Simulation summary

| formula | symmetry | system | functional | result |
|---|---|---|---|---|
| VMoNi8 | P4/m | +1.6% uniaxial strain along [100], other dimensions held | HSE | electronic density of states near the Fermi level (within about 0.2 eV) 0.570 states/eV per atom; strain energy E_s 2.677 meV atom⁻¹; tension-positive uniaxial stress 4.965 GPa |
| Cu₃AsTe₄ | Pm, monoclinic | - | DFT-LDA | electronic density of states near the Fermi level (within about 0.2 eV) 0.547 states/eV per atom |
| BiTiO3 | P63/mmc | on the lattice of GdTiO3 | DFT-LDA | electronic density of states near the Fermi level (within about 0.2 eV) 0.518 states/eV per atom |
| NdCuSi | P4/nmm, tetragonal | - | GGA-PBEsol | electronic density of states near the Fermi level (within about 0.2 eV) 2.622 states/eV per atom; spin polarization around the Fermi energy 85.95 %; largest on-site spin moment 3.076 μ_B |
| Ni₃Ag₂Cu₂ | C2/m, monoclinic | - | DFT-LDA | electronic density of states near the Fermi level (within about 0.2 eV) 0.880 states/eV per atom; spin polarization around the Fermi energy -46.25 %; largest on-site spin moment 0.373 μ_B |
| IrCu₂Al₄ | Cmmm, orthorhombic | - | DFT-LDA | electronic density of states near the Fermi level (within about 0.2 eV) 0.246 states/eV per atom |
| FeAl₆Ge₂ | P6̄2m, hexagonal | - | optPBE-vdW | electronic density of states near the Fermi level (within about 0.2 eV) 0.300 states/eV per atom |
| W₂Co₂Ni₃ | Cmmm, orthorhombic | - | r²SCAN | electronic density of states near the Fermi level (within about 0.2 eV) 0.663 states/eV per atom; spin polarization around the Fermi energy -21.66 %; largest on-site spin moment 1.998 μ_B |